1. Ta2Nb2C3(11-20) surface (space group #166), 7.8-Å-thick slab: PBEsol DOS within ~0.2 eV of EF 0.593 states/eV per atom
2. CoCu2Al2 (space group #107): HISS DOS within ~0.2 eV of EF 0.233 states/eV per atom, spin polarisation near the Fermi level -29.43 %, largest on-site spin moment 1.766 Bohr magnetons
3. TaW(0 0 1) surface (space group #2), 9.1-Å-thick slab: PBEsol (remark: doubtful) DOS within ~0.2 eV of EF 0.754 states/eV per atom
4. La2Cu2GeSn(11-20) surface (space group #187), 8.8-Å-thick slab: vdW-DF3-opt1 (remark: doubtful) DOS within ~0.2 eV of EF 0.512 states/eV per atom
5. NiAl4(1 1 0) surface (space group #139), 7.8-Å-thick slab: PBEsol (remark: doubtful) DOS within ~0.2 eV of EF 0.570 states/eV per atom
6. MnNi3Ga2(11-20) surface (space group #164), 8.1-Å-thick slab: r2SCAN DOS within ~0.2 eV of EF 0.521 states/eV per atom, spin polarisation near the Fermi level -19.13 %, largest on-site spin moment 4.127 Bohr magnetons
7. SrLa2 (space group P-3m1), (10-10) surface, 13.1 Å film: r2SCAN+SOC DOS within ~0.2 eV of EF 1.616 states/eV per atom
8. RuIr2Co2 (space group #164): LDA DOS within ~0.2 eV of EF 0.967 states/eV per atom, spin polarisation near the Fermi level -9.87 %, largest on-site spin moment 1.499 Bohr magnetons
9. SrRuRhP2 (space group #119): HSE03 DOS within ~0.2 eV of EF 0.274 states/eV per atom
10. UPt (space group #166): PBEsol DOS within ~0.2 eV of EF 2.381 states/eV per atom, Fermi velocity averaged over the Fermi surface 2.067 10⁵ m/s, largest on-site spin moment 0.000 Bohr magnetons
11. HfNb2Si2 (space group #127): LDA DOS within ~0.2 eV of EF 0.235 states/eV per atom
12. MgSnP(10-11) surface (space group #166), 7.6-Å-thick slab: r2SCAN+SOC DOS within ~0.2 eV of EF 0.427 states/eV per atom
13. Pt2Ag(1 0 0) surface (space group #11), 8.1-Å-thick slab: mBEEF DOS within ~0.2 eV of EF 1.139 states/eV per atom
14. Ti2Ta2Zn(1 0 0) surface (space group #69), 6.9-Å-thick slab: HSE06 DOS within ~0.2 eV of EF 0.909 states/eV per atom
15. MgIrGe (space group #129): r2SCAN DOS within ~0.2 eV of EF 0.394 states/eV per atom
16. Ta3NbMn2 (space group #123): HSE06 DOS within ~0.2 eV of EF 0.376 states/eV per atom
17. Nb4VIr5(1 1 0) surface (space group #123), 4.0-Å-thick slab: r2SCAN (remark: doubtful) DOS within ~0.2 eV of EF 1.091 states/eV per atom
18. MnIr2Ni6(0 0 1) surface (space group #2), 16.2-Å-thick slab: PBEsol (remark: not the ground state) DOS within ~0.2 eV of EF 1.657 states/eV per atom, spin polarisation near the Fermi level 1.79 %, largest on-site spin moment 2.596 Bohr magnetons
19. TiPo(10-10) surface (space group #194), 9.7-Å-thick slab: N12 DOS within ~0.2 eV of EF 1.248 states/eV per atom
20. ScZr2Zn6 (space group P6/mmm), (10-10) surface, 6.4 Å film: LDA DOS within ~0.2 eV of EF 0.965 states/eV per atom
21. Y2ZnIn(1 1 0) surface (space group #225), 10.3-Å-thick slab: r2SCAN (remark: doubtful) DOS within ~0.2 eV of EF 0.873 states/eV per atom
22. Ag4Zn(0 0 1) surface (space group #12), 9.0-Å-thick slab: PBEsol (remark: doubtful) DOS within ~0.2 eV of EF 0.296 states/eV per atom
23. RuNi5(0 1 0) surface (space group #59), 7.5-Å-thick slab: HSE06 DOS within ~0.2 eV of EF 0.175 states/eV per atom, spin polarisation near the Fermi level -16.51 %, largest on-site spin moment 1.659 Bohr magnetons
24. NbW3Mo2(1 0 1) surface (space group #123), 12.0-Å-thick slab: SG4 DOS within ~0.2 eV of EF 0.655 states/eV per atom
25. WAs2 (space group #36): HSE06 DOS within ~0.2 eV of EF 0.122 states/eV per atom
26. YCuSi(11-20) surface (space group #194), 8.2-Å-thick slab: r2SCAN+D3(BJ)-ATM DOS within ~0.2 eV of EF 0.405 states/eV per atom
27. CaYPt2 (space group Amm2): PBEsol DOS within ~0.2 eV of EF 0.443 states/eV per atom, Fermi velocity averaged over the Fermi surface 5.161 10⁵ m/s, G_Hill 33.00 GPa, E_VRH 88.17 GPa, Hill-averaged Poisson ratio 0.336, speed of sound (longitudinal, polycrystalline) 3.673 km s⁻¹
28. Mn5ZnGa2(1 0 0) surface (space group #139), 7.5-Å-thick slab: r2SCAN DOS within ~0.2 eV of EF 0.565 states/eV per atom, spin polarisation near the Fermi level -43.49 %, largest on-site spin moment 4.072 Bohr magnetons
29. LaPt4Zn2Al(10-10) surface (space group #166), 3.7-Å-thick slab: PBEsol DOS within ~0.2 eV of EF 0.334 states/eV per atom
30. LaNiCuSi2 (space group P4/nmm), (100) surface, 8.2 Å film: PBEsol DOS within ~0.2 eV of EF 0.632 states/eV per atom
31. La4Y4Sc (space group #139): vdW-DF DOS within ~0.2 eV of EF 1.813 states/eV per atom
32. MgHfAs2 (space group R3m): PBEsol DOS within ~0.2 eV of EF 0.235 states/eV per atom, Fermi velocity averaged over the Fermi surface 6.636 10⁵ m/s, G_Hill 27.72 GPa, E_VRH 74.77 GPa, elastic modulus C11 144.6 GPa, elastic modulus C12 45.78 GPa